Computed values

| compound | system | method | remark | minimum removal energy over the sites sampled, any ligands coming from the surface [eV] |
|---|---|---|---|---|
| hydroxylated m-ZrO2(-111) (4.5 bridging OH/nm²) after adsorption of 3.0 HF/nm² | removal of one surface atom as H2O(g), 1.33 nm² surface cell | HSE06//r2SCAN+rVV10 | not checked against measurements; a rebuilt layer, which a real surface needn't reach; an upper bound | 0.92 |
| rearranged form of bare monoclinic HfO2(001), after adsorbing 8.5 HF per nm² | removal of one surface atom as HfF4(g), 1.05 nm² cell | HSE06//r2SCAN+rVV10 | not checked against measurements; a rebuilt layer, which a real surface needn't reach; an upper bound | 3.82 |
| 0.7 nm⁻² HCl adsorbed on β-Si3N4(0001) with 6.0 nm⁻² NH2 and 6.0 nm⁻² NH | removal of one surface atom as NH3(g), 1.50 nm² surface cell | rev-vdW-DF2//r2SCAN+rVV10 | not checked against measurements; an upper bound | 0.57 |
| Ru(0001) surface carrying 7.9 adsorbed fluorine atoms per nm², with no termination before adsorption | removal of one surface atom as RuF(g), 0.76 nm² surface cell | r2SCAN+rVV10 | not checked against measurements; an upper bound | 6.99 |
| (0001) face of α-quartz (SiO2), originally adsorbate-free and capped by Si-O-Si bridges, with 3.5 × 10¹⁴ O atoms/cm² each replaced by 2 F | removal of one surface atom as SiF4(g), 1.44 nm² surface cell | RPBE//r2SCAN+rVV10 | not checked against measurements; a rebuilt layer, which a real surface needn't reach; an upper bound | 6.54 |
| Cu(111) surface carrying 4.6 adsorbed chlorine atoms per nm², with no termination before adsorption | removal of one surface atom as CuCl2(g), 0.66 nm² surface cell | r2SCAN+rVV10 | not checked against measurements; an upper bound | 5.19 |
| reconstructed bare β-Ga2O3(010) after substitution of Cl for O (2.9 O sites per nm², 2 Cl per site) | removal of one surface atom as GaCl3(g), 1.37 nm² surface cell | RPBE//r2SCAN+rVV10 | not checked against measurements; a rebuilt layer, which a real surface needn't reach; an upper bound | 1.42 |
| pristine AlN(10-10) after adsorption of 6.5 HCl/nm² | removal of one surface atom as AlCl3(g), 0.93 nm² surface cell | RPBE//r2SCAN+rVV10 | not checked against measurements; an upper bound | 4.21 |
| Br/RuAl(110) with 4.0 Br atoms nm⁻² adsorbed on the originally clean surface | removal of one surface atom as AlBr3(g), 1.00 nm² surface cell | rev-vdW-DF2//r2SCAN+rVV10 | not checked against measurements; an upper bound; r2SCAN+rVV10's magnetism here may be an artefact | 5.42 |
| initially clean bixbyite Y2O3(111) after adsorption of 9.3 HCl/nm² | removal of one surface atom as YCl3(g), 1.94 nm² surface cell | rev-vdW-DF2//r2SCAN+rVV10 | not checked against measurements; a rebuilt layer, which a real surface needn't reach; an upper bound | 2.56 |
| hydroxylated bixbyite In2O3(111), with 3.4 bridging OH per nm², after replacing 2.3 OH per nm² by F | removal of one surface atom as InF3(g), 1.78 nm² cell | RPBE//r2SCAN+rVV10 | not checked against measurements; an upper bound | 6.51 |
| 4H-SiC(0001), with one H on each top Si atom, after adsorbing 2.0 O per nm² | removal of one surface atom as Si(g), 0.98 nm² surface cell | HSE06//r2SCAN+rVV10 | not checked against measurements; a rebuilt layer, which a real surface needn't reach; an upper bound; on the hexagonally stacked one of this polytype's two terraces | 11.62 |
| initially bare Ge(100), with buckled dimers (p(2×2)), after adsorbing 1.6 HBr per nm² | removal of one surface atom as GeBr(g), 1.28 nm² cell | rev-vdW-DF2//r2SCAN+rVV10 | not checked against measurements; an upper bound | 3.85 |
| Si(111)(2×2) + 1.3 H/nm², adsorbed on the bare adatom–rest-atom surface | removal of one surface atom as SiH(g), 1.53 nm² surface cell | rev-vdW-DF2//r2SCAN+rVV10 | not checked against measurements; an upper bound | 6.00 |
| GaN(0001) with 75% of the surface Ga atoms terminated by OH and 25% by H2O, after adsorption of 7.6 HCl/nm² | removal of one surface atom as NH3(g), 1.05 nm² surface cell | RPBE//r2SCAN+rVV10 | not checked against measurements; a rebuilt layer, which a real surface needn't reach; an upper bound; the polar slab has an unscreened field; the starting surface has a lower form | 1.52 |
| H/InP(110) with 10.9 H atoms nm⁻² adsorbed on the originally clean surface | removal of one surface atom as PH3(g), 1.47 nm² surface cell | RPBE//r2SCAN+rVV10 | not checked against measurements; a rebuilt layer, which a real surface needn't reach; an upper bound | 0.29 |
| HCl-adsorbed a-InGaZnO4 (6.0 HCl/nm², initially bare surface) | removal of one surface atom as H2O(g), 1.16 nm² surface cell | rev-vdW-DF2//r2SCAN+rVV10 | not checked against measurements; a rebuilt layer, which a real surface needn't reach; an upper bound; one patch of a glass that a learned potential made | 0.99 |
| Pt(111) surface carrying 3.7 adsorbed bromine atoms per nm², with no termination before adsorption | removal of one surface atom as PtBr2(g), 0.80 nm² surface cell | r2SCAN+rVV10 | not checked against measurements; an upper bound; r2SCAN+rVV10's magnetism here may be an artefact | 5.87 |
| wurtzite ZnO(0001), hydroxylated (5.6 bridging OH nm⁻²), after HF uptake of 5.5 nm⁻² | removal of one surface atom as ZnF2(g), 1.08 nm² surface cell | rev-vdW-DF2//r2SCAN+rVV10 | not checked against measurements; a rebuilt layer, which a real surface needn't reach; an upper bound; the polar slab has an unscreened field | 3.82 |
| Si0.5Ge0.5(100)-(2×1), with one Cl on each dimer atom, after adsorbing 0.8 O per nm² | removal of one surface atom as SiO(g), 1.23 nm² cell | HSE06//r2SCAN+rVV10 | not checked against measurements; a rebuilt layer, which a real surface needn't reach; an upper bound; one random arrangement of the alloy | 4.77 |
| Ir(111) surface carrying 3.9 adsorbed bromine atoms per nm², with no termination before adsorption | removal of one surface atom as Ir(g), 0.76 nm² surface cell | rev-vdW-DF2//r2SCAN+rVV10 | not checked against measurements; an upper bound | 8.46 |
| initially bare Al(111), after adsorbing 1.2 I per nm² | removal of one surface atom as Al(g), 0.83 nm² cell | RPBE//r2SCAN+rVV10 | not checked against measurements; an upper bound | 3.52 |
| rearranged form of hydroxylated hexagonal La2O3(0001), with OH, after replacing 7.5 OH per nm² by F | removal of one surface atom as LaF3(g), 1.20 nm² cell | RPBE//r2SCAN+rVV10 | not checked against measurements; an upper bound | 4.02 |
| initially clean rutile SnO2(110) with 4.7 adsorbed HCl molecules per nm² | removal of one surface atom as SnCl4(g), 1.29 nm² surface cell | rev-vdW-DF2//r2SCAN+rVV10 | not checked against measurements; an upper bound; sensitive to the slab's thickness | 5.27 |
| initially bare α-Al2O3(0001), after adsorbing 10.2 HF per nm² | removal of one surface atom as AlF3(g), 1.37 nm² cell | rev-vdW-DF2//r2SCAN+rVV10 | not checked against measurements; a rebuilt layer, which a real surface needn't reach; an upper bound | 3.20 |
| Mo(110) surface carrying 7.2 adsorbed chlorine atoms per nm², with no termination before adsorption | removal of one surface atom as MoCl5(g), 0.84 nm² surface cell | r2SCAN+rVV10 | not checked against measurements; an upper bound | 11.64 |
| Br-substituted anatase TiO2(101), with 3.4 O/nm² of the initially bare surface replaced by 2 Br per O | removal of one surface atom as TiBr4(g), 1.16 nm² surface cell | rev-vdW-DF2//r2SCAN+rVV10 | not checked against measurements; an upper bound | 2.22 |
| Br/NiAl(110) with 13.0 Br atoms nm⁻² adsorbed on the originally clean surface | removal of one surface atom as NiBr2(g), 0.92 nm² surface cell | r2SCAN+rVV10 | not checked against measurements; a rebuilt layer, which a real surface needn't reach; an upper bound | 3.88 |
| initially bare TiN(111), ending in Ti, after replacing 3.2 N per nm² by 3 Cl each | removal of one surface atom as Ti(g), 0.93 nm² surface cell | RPBE//r2SCAN+rVV10 | not checked against measurements; an upper bound; r2SCAN+rVV10's magnetism here may be an artefact | 6.06 |